Computed values

We ran r²SCAN ΔSCF on r²SCAN+rVV10 geometries on a Cl atom (bonded to W; Cl-W 2.29 Å) of intact adsorbed WCl5 on (110) surface of molybdenum with a 2×1 superstructure of oxygen in threefold hollows at half-monolayer coverage (coverage 0.89 per nm²) (remark: not checked against measurements; partly dissociated, with a bond stretched by over 18%; at best metastable, as a reacted form is lower) and found that its Cl 2p3/2 BE shift, initial-state part (adsorbate-free surface WF added, reference: Cl bonded to H in gas-phase HCl) is -0.64 eV.
When a Cl atom (bonded to 3 F, and to N of the surface) of intact adsorbed ClF3 on (NH₂ + H)/Si(100)-(2×1) (one pair per dimer, all NH₂ on one side of the row) (coverage 0.85 per nm²) is calculated with r²SCAN ΔSCF on r²SCAN+rVV10 geometries (remark: not checked against measurements; at best metastable, as a reacted form is lower), the ΔBE_initial(Cl 2p3/2) vs. Cl bonded to 3 F in ClF₃(g) is -2.30 eV.